- ordered CdS0.2Te0.8 (No. 44): MACE-MPA-0 (machine-learned potential) E_f -0.5 eV/atom
- YScLu4Ta2O14 (C2/m): SevenNet-l3i5 (machine-learned potential) E_f -3.4 eV/atom